DFT results

Formula & Symmetry & Case & Functional & Remark & Result \\
\hline
Ir₅In₃ & Cmmm & neutral Ir vacancy defect (Vac(Ir)) (site 1 of 3), 32-atom simulation cell, In-rich chemical potentials & DFT-PBEsol & - & defect formation energy 0.80 eV \\
Cs4KH5 & R-3m & (11-20) surface, 4.3 Å film & hybrid DFT (HSE06) & - & theoretical smallest direct gap 3.148 eV \\
Ba₂Cu₄SnSb₃ & P4̄m2 & neutral Ba vacancy defect (Vac(Ba)), supercell size: 30 atoms, reference: pure elements & PET-OMAD-S (machine-learned potential) & - & defect formation energy 3.59 eV \\
Zr3Co2Zn & P4/mmm & neutral Co-on-Zr antisite (next to 8 Co and 6 Zr), 24-atom cell & hybrid DFT (HSE06) & doubtful: the cells may be in different spin or electronic states, so their differences needn't come from the stated change & density of states within about 0.4 eV of the Fermi level 0.453 states/eV per atom; net spin moment of the cell 10.41 μB \\
Mg2NF & Fd-3m & - & hybrid DFT (HSE06) & - & onset of strong absorption (10 per μm) 5.294 eV; reflectance at 589 nm 9.238 %; refractive index at 589 nm 1.873; extinction coefficient at 589 nm 0.009; refractive index at 193 nm 2.031; extinction coefficient at 193 nm 0.323 \\
MoPt4 & I4/m & - & PET-OMat-S (machine-learned potential) & - & elastic constant C44 136.6 GPa; Poisson's ratio (Hill average) 0.328; longitudinal speed of sound in a polycrystal 4.560 km/s; transverse speed of sound in a polycrystal 2.307 km/s; elastic Debye temperature 309.1 K \\
Ga₂Te₅ (digallium pentatelluride) & C2/m & - & r2SCAN+D3(BJ) & - & mean electron mass 0.42 m_e \\
Ti₃TaC₂N₂ & R3̄m & neutral Ti vacancy defect (Vac(Ti)) (next to 6 N), supercell size: 32 atoms, reference: pure elements & DFT-PBEsol & - & defect formation energy 4.28 eV \\